Calculated properties

PBEsol predicts that monoclinic MnGaSe2I (P2/m) (remark: not the ground state) has an average I-site bond length (4 nearest neighbors) of 2.893 Å.